Calculated properties

At the ωB97M-V//r2SCAN+rVV10 level, the etch reaction 1/2 Ga2O3(s) + 3 HCl(g) + 2 NH3(g) → GaCl3(NH3)2(g) + 1.5 H2O(g) of Ga₂O₃(s) in C2/m (remark: only r2SCAN+rVV10 has a lab check's verdict) shows an energy change of the overall reaction per etched atom of -2.06 eV.
According to rev-vdW-DF2//r2SCAN+rVV10, the reaction Hf* + 4 F* + 2 Hacac(g) → HfF2(acac)2(g) + 2 HF(g) at the added Hf atom (originally bonded to 6 F) on HfF₄(100) with a single HfF₄ unit added (1.52 nm² cell) (remark: r2SCAN+rVV10 missed its lab check on which materials etch) has an energy change of the overall reaction per etched atom of 1.04 eV.
According to rev-vdW-DF2//r2SCAN+rVV10, the reaction Hf* + 4 F* + 3 CH3COOH(g) → Hf vacancy + HfF(CH3COO)3(g) + 3 HF(g) at a top Hf atom (originally bonded to 6 F) on (100) HfF₄ surface (1.52 nm² cell) (remark: r2SCAN+rVV10 missed its lab check on which materials etch) has an energy change of the overall reaction per etched atom of 3.02 eV.
At the ωB97M-V//r2SCAN+rVV10 level, the etch reaction SnF4(s) + HCOOH(g) → SnF3(HCOO)(g) + HF(g) of SnF₄(s) in I4/mmm (remark: only r2SCAN+rVV10 has a lab check's verdict) shows an energy change of the overall reaction per etched atom of 1.78 eV.